DFT results

[r²SCAN+rVV10] bare TiN(100) surface, reaction Ru(tmm)(CO)3 → Ru(tmm)(CO)2* + CO* (Ru(tmm)(CO)3 = tricarbonyl(trimethylenemethane)ruthenium) at a full inhibitor layer of methanethiol (bound by MeSH → CH3S* + ½ H2; 6.2 per nm²), less one molecule per cell,, 1.78 nm² cell (remark: not checked against measurements; other bonds change too): ΔE, separated reactants → adsorbed products = 0.76 eV
[RPBE//r²SCAN+rVV10] otherwise H-covered Si(001)-2×1, reaction Cl* + H* → HCl(g) (recombinative desorption) at the two atoms of one dimer (Ge-Cl and Ge-H), 2.36 nm² cell (remark: not checked against measurements): reaction energy including product desorption = 1.57 eV, ΔEr to the adsorbed product state, prior to desorption = 1.59 eV, product desorption energy = -0.02 eV
[optB88-vdW//rev-vdW-DF2] reaction Ir(Cp)* + O* → Ir* + cyclo[CH(O)CHCHCHCH]* on Ir(111) (remark: this method puts whole depositions too far uphill): reaction energy for separately adsorbed reactants and products = 1.05 eV
[HSE06-D3(BJ)//r²SCAN+rVV10] fluorinated monoclinic HfO2(001), with 7.6 bridging F per nm², etch step *HfF2 + HF(g) → *HfF2-F + H (on 1 O) (HF splitting its H-F bond), 1.06 nm² cell (remark: not checked against measurements; the surface is metastable, as it has a lower form): E(product) − E(separated reactants) = -1.54 eV
[RPBE//rev-vdW-DF2] bond scission of adsorbed CH₃O that gives CH₃* and O* on platinum (111) (remark: not checked against measurements): reaction energy for separately adsorbed reactants and products = -0.34 eV
[ωB97M-V//r²SCAN+rVV10 with a CCSD(T) cluster correction] amorphous SiO₂ with 4.1 OH groups per square nanometer, reaction O-H* + (O)2Si(SiCl3)Cl* → (O)3Si(SiCl3)* + HCl (later ligand exchange; following O-H* + Si2Cl6 → O-Si(SiCl3)Cl2* + HCl and then O-H* + O-Si(SiCl3)Cl2* → (O)2Si(SiCl3)Cl* + HCl; the grafted Si is bonded to two O of the surface; SiCl3 = trichlorosilyl), 1.45 nm² cell (remark: not checked against measurements; may be largely strain; one patch of a glass that a learned potential made): reaction energy including product desorption = 2.00 eV, ΔEr to the adsorbed product state, prior to desorption = 1.78 eV, product desorption energy = 0.22 eV
[optB88-vdW//rev-vdW-DF2] reaction Ru(dmpd)2* + O* → Ru(dmpd)* + CH3C(CH2)CHC(CH3)CH2O* on Ru(0001), dmpd: 2,4-dimethylpentadienyl (remark: this method puts whole depositions too far uphill): reaction energy for separately adsorbed reactants and products = -1.98 eV
[rev-vdW-DF2//r²SCAN+rVV10] amorphous Al₂O₃ surface bearing 7.2 OH groups per nm², reaction O-H* + acetone → O-(acetone·H)*, 1.11 nm² cell (remark: not checked against measurements; includes a surface proton's move; one patch of a glass that a learned potential made; the slab has a lower form): ΔE, separated reactants → adsorbed products = 0.06 eV
[rev-vdW-DF2//r²SCAN+rVV10] amorphous Si₃N₄ with surface densities of 4.3 NH₂ and 4.3 NH per nm², reaction N-H* + Hf(OtBu)4 → N-Hf(OtBu)3* + tBuOH (Hf(OtBu)4 = tetrakis(tert-butoxo)hafnium) at a full inhibitor layer of acetic acid (bound by AcOH + NH2* → C2H3O2* + NH3; 4.3 per nm²), 1.16 nm² cell (remark: not checked against measurements; its edge-sharing tetrahedra may be unusually reactive; one patch of a glass that a learned potential made; the slab has a lower form): E(separated products) − E(separated reactants) = 1.46 eV
[RPBE//rev-vdW-DF2] splitting of surface-bound SiHF₃ into surface-bound SiF₃ and one hydrogen adatom on the molybdenum/silicon-terminated (110) face of tetragonal MoSi₂ (remark: not checked against measurements): reaction energy for separately adsorbed reactants and products = -0.11 eV
[optB88-vdW//rev-vdW-DF2] Al–N(CH₃)₂ bond cleavage in Al(N(CH₃)₂)2I* giving Al(N(CH₃)₂)I* + N(CH₃)₂* on the Al termination of Al₃Ta(110) (remark: this method puts whole depositions too far uphill): reaction energy for separately adsorbed reactants and products = 0.36 eV
[optB88-vdW//rev-vdW-DF2] the reaction MoO2(NH)Cl* → MoO2Cl* + NH* on Mo/N-terminated β-Mo2N(001) (remark: this method puts whole depositions too far uphill; the program warned about an electronic state): reaction energy for separately adsorbed reactants and products = 0.08 eV